- Li4AsH in I41/a, -2.25% [001] uniaxial strain, lateral dimensions fixed: PBEsol electron effective mass 0.30 m_0
- SrCaHf2O6 in P4/mmm, at a pressure of 3 GPa: PBEsol electron effective mass 0.47 m_0
- hexagonal boron nitride: r2SCAN electron effective mass 0.55 m_0
- BaLaBiH8 in C2: PBEsol electron effective mass 0.59 m_0
- PbGeCSe in R3m, at 2 GPa: LDA (remark: doubtful) electron effective mass 0.14 m_0
- InGa3Al2P6 in P-4m2: LDA electron effective mass 0.34 m_0
- Sn2HfS6 in P-3m1, -3% equibiaxial strain in (0001), other strain components zero: PBE+D3(BJ) electron effective mass 0.47 m_0
- Sb3AsSe3 in R3m, +2.4% uniaxial strain along [1-100], other dimensions held: LDA (remark: doubtful) electron effective mass 1.61 m_0
- Pb3Ti2SnO9 in Pm: PBEsol (remark: doubtful) electron effective mass 3.35 m_0
- elpasolite cesium silver bismuth chloride, biaxially strained by -3.6% in the (111) plane: PBE electron effective mass 0.38 m_0
- Ge5Si9 in R3m, +1.5% axial strain in the [0001] direction: PBE electron effective mass 0.27 m_0
- Ba3HfZr2O9 in P4/mmm: PBE electron effective mass 0.53 m_0